Simulation summary

ZrPt5Zn4 [P4/mmm]; r2SCAN+rVV10+SOC; density of states within about 0.4 eV of the Fermi energy: 0.346 states/eV per atom
CdAg5Al10 [Imm2], middle pair; r2SCAN; d_min(Cd–Cd): 4.064 Å
A15 Nb3Bi, silver on the bismuth site, 1/8 substitution; r2SCAN; energy of substitution: 1.7 eV
Y3Cu2Zn4, slab model of the (001) surface, thickness: approx. 8 Å, indexing: ordered cell; HSE12s; density of states within about 0.2 eV of the Fermi energy: 0.824 states/eV per atom
Ca2Pd3Sb2 [C2/m], neutral Sb-on-Ca antisite, 28-atom cell, from the pure elements; HSE06 (remark: doubtful: it includes the strain energy of another functional's geometry); energy of formation: 1.7 eV
(001) monoclinic La2GaN3 surface [C2/c, monoclinic], 11.9 Å thick; HSE06; surface energy γ: 1.3 J m-2
tetragonal ErCoC [P4_2/mmc, tetragonal]; PBEsol; average volume per atom: 14 Å³ per atom
(100) tetragonal Y4NbN5 surface [I4, tetragonal], 11.2 Å thick; HSE12s+SOC; E_vac − EF: 2.0 eV
211 MAX phase Ti2AlC, vanadium on the aluminum site, 1/8 substitution; optB88-vdW; density of states within about 0.4 eV of the Fermi energy: 0.543 states/eV per atom; spin polarization near the Fermi level: 6.01 %; total spin magnetic moment of the cell: 2.645 μB; maximum site-projected spin moment: 1.758 μB
orthorhombic lanthanum gallate, calcium on the lanthanum site, 1/8 substitution; PBEsol (remark: doubtful: the moment doesn't fit the electron count, so bands are partly filled on this k-mesh); total spin magnetic moment of the cell: 0.509 μB; maximum site-projected spin moment: 0.028 μB
TaCo6Si6 [P6/mmm], (10-11) surface, 3.6 Å film; r2SCAN+rVV10; E_vac − EF: 4.9 eV
monoclinic Ca4PdIn [C2/c, monoclinic]; r2SCAN; density of states within about 0.4 eV of the Fermi energy: 0.620 states/eV per atom